Calculated properties

r2SCAN+rVV10 run on niobium tetrabromide in C2/m finished: rms vibrational amplitude of Nb in the a direction at 298 K = 0.124 Å, root mean square displacement (RMSD) of Nb along the crystallographic b axis at 298 K = 0.103 Å, root-mean-square displacement of niobium along the c axis at 298 K = 0.136 Å, rms vibrational amplitude of Br in the a direction at 298 K = 0.153 Å, root mean square displacement (RMSD) of Br along the crystallographic b axis at 298 K = 0.128 Å, root-mean-square displacement of bromine along the c axis at 298 K = 0.155 Å
r2SCAN meta-GGA run on Li2CaHfF8 in I-4 finished: root-mean-square displacement of fluorine along the c axis at 298 K = 0.105 Å, u_rms,⊥c(F, 298 K) = 0.109 Å
r2SCAN+rVV10 run on botallackite (copper oxychloride) finished: rms vibrational amplitude of Cu in the a direction at 298 K = 0.091 Å, root mean square displacement (RMSD) of Cu along the crystallographic b axis at 298 K = 0.082 Å, root-mean-square displacement of copper along the c axis at 298 K = 0.122 Å, rms vibrational amplitude of O in the a direction at 298 K = 0.100 Å, root mean square displacement (RMSD) of O along the crystallographic b axis at 298 K = 0.091 Å, root-mean-square displacement of oxygen along the c axis at 298 K = 0.111 Å
r2SCAN meta-GGA run on zinc borate phosphate in Cm finished: rms vibrational amplitude of P in the a direction at 298 K = 0.075 Å, root mean square displacement (RMSD) of P along the crystallographic b axis at 298 K = 0.073 Å, root-mean-square displacement of phosphorus along the c axis at 298 K = 0.077 Å, rms vibrational amplitude of O in the a direction at 298 K = 0.091 Å, root mean square displacement (RMSD) of O along the crystallographic b axis at 298 K = 0.102 Å, root-mean-square displacement of oxygen along the c axis at 298 K = 0.096 Å